Simulation summary

Measurements on BaTiO3 (P4mm) find a smallest direct gap of 3.05 eV (298 K, optical absorption). We ran HSEsol on tetragonal barium titanium oxide and found that its calculated E$_g$^dir is 3.622 eV.